DFT results

| Formula | Symmetry | Case | Method | Density of states N(E) averaged over approximately E_F ± 0.4 eV [states/eV per atom] |
|---|---|---|---|---|
| CsCl-type IrAl | - | tin-for-iridium substitution (SnIr), 1 of 16 replaced | OFR2 | 0.387 |
| Sn3PtS5Te3 | Cm | - | HSE12 | 0.074 |
| SrAu6Ga4 | No. 187 | tin-for-gallium substitution (SnGa) (9-fold site), 1 of 12 replaced | HSE06 | 0.286 |
| Y3PtPd2In3 | No. 157 | neutral vacant yttrium site (VY), 27-atom simulation cell | r2SCAN | 0.608 |